rev-vdW-DF2 gives CoNiAsI (P3m1, #156) a ΔHf of 0.0 eV per atom.
rVV10 predicts that NbMo2TaS8 (P-6m2) (remark: doubtful: it includes the strain energy of another functional's geometry) has a ΔHf of -1.0 eV per atom.
PBE+D3(BJ) gives C (carbon) (Fd-3m, #227) (+2% (001) biaxial strain, out-of-plane dimension fixed) a strain-induced change in total energy of 15.97 meV atom⁻¹ and an average in-plane normal stress (+ tensile, − compressive) of 22.07 GPa.
PET-OMat-S (machine-learned potential) predicts that ZrC (zirconium carbide) (P6_3/mmc, #194) (remark: without LO-TO splitting) has a highest Γ-point phonon frequency of 595 1/cm.
PBEsol gives CoAg (P-6m2, #187) (ferromagnetic order) an a of 2.668 Å, a c of 4.469 Å, a mass per unit volume of 10.06 g/cm³ and a mean nearest-neighbour distance of 2.668 Å.
PBEsol predicts that Ag2PdBr4 (P4/mmm) (on the lattice of K2PdBr4) (remark: without LO-TO splitting) has a highest Γ-point phonon frequency of 257 1/cm.
LDA predicts that Al5GaAs4Sb2 (P1, #1) has a directionally averaged hole effective mass (harmonic mean) of 0.159 m0.
PBEsol predicts that MgCdSn2O6 (R3, #146) (-1% [1-100] uniaxial strain) has an a of 5.363 Å, a c of 14.47 Å, a mass per unit volume of 6.455 g/cm³, a mean nearest-neighbour distance of 2.067 Å, a min. Sn–1NN distance of 2.042 Å and a longest Sn–neighbour distance in the first coordination sphere of 2.133 Å.